Computed values

We ran r²SCAN+rVV10 on one H2S molecule on free-standing monolayer h-BN with a ten-atom, two-ring pore whose 8 edge atoms are each terminated by one H (at the permeation transition state, relaxed defect with two inequivalent sides, one labeled upper) and found that its largest displacement of an atom of the sheet is 1.53 Å, its deformation energy of the sheet is 0.33 eV and its net spin moment is 0.00 μB. When a free-standing (101) film of 6 cation layers cut from anatase (I41/amd) TiO2 (2×1 cell, bare, doped with 2 Gd for Ti and 1 O vacancy per 39 Å² cell, dopants in the second cation layer) is calculated with LDA on r²SCAN+rVV10 geometries (remark: the same calculation in r2SCAN+rVV10 missed its lab check), the segregation energy from the film's middle (negative if favorable) is -0.193 eV per Gd. When Al(CH2CHCH2)(CH3)* dissociation to Al(CH2CHCH2)* + CH3* on Ni2Al3(10-11)-Al is calculated with rev-vdW-DF2 (remark: this method missed its lab check; the barrier may be too low, as DFT didn't follow the whole path), the activation barrier from the adsorbed reactant is 0.66 eV. When Mg/W co-doped rocksalt GaN with 37.5% Mg and 12.5% W on the cation sites (zero pressure, one Ga24Mg18W6N48 SQS) is calculated with r²SCAN+rVV10 (remark: not checked against measurements), the lattice constant a is 4.292 Å. We ran r²SCAN ΔSCF on a W atom (bonded to 2 O at 2.08 to 2.09 Å and 7 W at 2.66 to 3.47 Å; 2.8 Å from the defect's centre; in the electrode's outer plane that the polarization points towards) at F on O's site (2.4 Å into the orthorhombic Hf0.5Zr0.5O2 from the electrode's outer plane that the polarization points towards) in a stack of orthorhombic Hf0.5Zr0.5O2 capacitor with W(001) electrodes and 6.0 excess oxygen atoms per nm² (remark: atoms' shifts narrowly missed their lab check; one small model of the interface; the stack has a lower, rebuilt form) and found that its core-level W 4f binding-energy shift (relative to the same atom without the defect) is -0.12 eV. We ran r²SCAN+rVV10 on a wurtzite-type Al0.67Sc0.33N(0001) capacitor with Ti-terminated TiN(111) electrodes at zero bias (8 cation planes thick, ordered alloy with zigzag chains of the rarer cation, rock-salt TiN strained to fit the film, single domain, with Y in place of all the outermost cations at its top interface) (remark: not checked against measurements; the electrode is strained by up to 5.6%; an interface reacted; carriers spilled into the film in r2SCAN+rVV10, so barriers and fields reflect a pinned band edge, not the interface) and found that its difference between the polarities in the two interfaces' mean electron barrier (polarized up minus down) is 0.32 eV and its voltage on the top electrode that makes both polarities equally stable (to first order) is -0.19 V. When H_O (one H on an O site) in amorphous In-Hf-Zn oxide with In:Hf:Zn = 3:1:2 (site average) is calculated with HISS (remark: a learned potential made the glass; not checked against measurements; leaves out levels buried in the valence band, so may be too shallow; some of its traps are shallow in r2SCAN, and may ionise in a larger cell), the filled Kohn-Sham defect level relative to the conduction band minimum (charge -1) is -1.73 eV. When Co on Ga's site in beta-Ga2O3 in C2/m (on the 4i site with 6 O neighbours at a mean 2.00 Å) is calculated with HSE06 hybrid DFT (remark: this method missed its lab check on levels), the emission width at 300 K (electron capture at charge +1) is 0.59 eV.